DFT results

HgZnSe2 in R3m, +2.4% biaxial strain in the (11-20) plane by DFT-PBE => unit-cell edge length a 4.284 Å, unit-cell edge length c 21.40 Å, calculated density 6.351 g/cc, mean nearest-neighbour (NN) spacing 2.563 Å, minimum first-shell distance around Hg 2.696 Å, largest Hg–ligand distance in the first coordination shell 2.716 Å
PbSrIr2O6 in P-6m2, hexagonal by SevenNet-l3i5 (machine-learned potential) => formation energy per atom -1.1 eV/atom
InGa3P3As in Cm, monoclinic, under biaxial strain of -3% in the (001) plane by DFT-PBEsol => unit-cell edge length a 12.71 Å, b-axis length 3.837 Å, unit-cell edge length c 7.013 Å, calculated density 4.829 g/cc, mean nearest-neighbour (NN) spacing 2.352 Å, minimum first-shell distance around Ga 2.309 Å
Zr2HfTiO8 in Immm, orthorhombic, under biaxial strain of -1.6% in the (001) plane by DFT-PBEsol => cell volume per atom 12 Å³ per atom